formula, symmetry, functional, remark, result
PdNi2Co3Fe3, No. 157, MACE-MPA-0 (machine-learned potential), -, "Voigt–Reuss–Hill shear modulus 65.72 GPa; modulus of elasticity (Hill average) 174.2 GPa; frequency of the highest optical mode at Γ in the computed cell 237.1 cm-1; energy of mixing ΔE_mix (reference states: FeCoPd and FeCoNi, both in space group P3m1) 1.592 meV per atom"
GaAl4As3Sb2, R3m, MACE-MPA-0 (machine-learned potential), -, Voigt–Reuss–Hill shear modulus 27.21 GPa; modulus of elasticity (Hill average) 71.14 GPa; stiffness matrix element C11 102.5 GPa; stiffness matrix element C12 41.36 GPa; stiffness matrix element C13 37.90 GPa; stiffness matrix element C33 114.8 GPa
AgCuSc2, No. 225, PET-OMat-S (machine-learned potential), -, Voigt–Reuss–Hill shear modulus 27.27 GPa; modulus of elasticity (Hill average) 73.55 GPa; frequency of the highest optical mode at Γ in the computed cell 211.6 cm-1; Poisson's ratio (Hill) 0.349; longitudinal wave velocity of the polycrystalline aggregate 4.512 km/s; transverse elastic wave velocity in the polycrystal 2.175 km/s
Al5Ag2Ni, No. 25, EAM (force field), doubtful: it relaxed to a cell whose proportions differ from the given one's by over 8%, Voigt–Reuss–Hill shear modulus 32.94 GPa; modulus of elasticity (Hill average) 89.44 GPa
TiZrSrBaO6, No. 47, rigid-ion Morse (force field), -, Voigt–Reuss–Hill shear modulus 95.28 GPa; modulus of elasticity (Hill average) 241.3 GPa; frequency of the highest optical mode at Γ in the computed cell 900.9 cm-1; Poisson's ratio (Hill) 0.266; longitudinal wave velocity of the polycrystalline aggregate 7.268 km/s; transverse elastic wave velocity in the polycrystal 4.102 km/s
Ga4AlN3P2, R3m, MACE-MPA-0 (machine-learned potential), -, Voigt–Reuss–Hill shear modulus 50.96 GPa; modulus of elasticity (Hill average) 131.0 GPa; stiffness matrix element C11 154.2 GPa; stiffness matrix element C12 50.83 GPa; stiffness matrix element C13 72.77 GPa; stiffness matrix element C33 249.8 GPa
Ti6BGa2, No. 189, PET-OMAD-S (machine-learned potential), -, Voigt–Reuss–Hill shear modulus 70.38 GPa; modulus of elasticity (Hill average) 177.6 GPa; stiffness matrix element C11 217.2 GPa; stiffness matrix element C12 64.74 GPa; stiffness matrix element C13 97.39 GPa; stiffness matrix element C33 167.4 GPa
CsK3Ag2SbBi, No. 6, PET-MAD-S 1.6 (machine-learned potential), -, "Voigt–Reuss–Hill shear modulus 7.80 GPa; modulus of elasticity (Hill average) 20.25 GPa; frequency of the highest optical mode at Γ in the computed cell 178.9 cm-1; energy of mixing ΔE_mix (reference states: K4Ag2SbBi and Cs4Ag2SbBi, both in space group Amm2) 13.22 meV per atom"
Yb4SO3, Pm-3m, DFT-PBE, doubtful, "Voigt–Reuss–Hill shear modulus 71.83 GPa; modulus of elasticity (Hill average) 170.9 GPa; energy of mixing ΔE_mix (reference states: YbO and YbS, both in space group Fm-3m) 184.8 meV per atom; Poisson's ratio (Hill) 0.189; longitudinal wave velocity of the polycrystalline aggregate 4.339 km/s; transverse elastic wave velocity in the polycrystal 2.686 km/s"
Ag2Na3Cl5, No. 166, DFT-PBE, -, Voigt–Reuss–Hill shear modulus 8.51 GPa; modulus of elasticity (Hill average) 23.34 GPa; stiffness matrix element C11 43.97 GPa; stiffness matrix element C12 24.28 GPa; stiffness matrix element C13 23.16 GPa
SnZnCa2, No. 38, PET-OMAD-S (machine-learned potential), -, Voigt–Reuss–Hill shear modulus 20.37 GPa; modulus of elasticity (Hill average) 51.29 GPa; Poisson's ratio (Hill) 0.259; longitudinal wave velocity of the polycrystalline aggregate 3.925 km/s; transverse elastic wave velocity in the polycrystal 2.239 km/s; Debye characteristic temperature from elastic data 246.9 K
Ni5Fe3, No. 38, PET-OMat-S (machine-learned potential), -, Voigt–Reuss–Hill shear modulus 103.2 GPa; modulus of elasticity (Hill average) 270.9 GPa; frequency of the highest optical mode at Γ in the computed cell 297.7 cm-1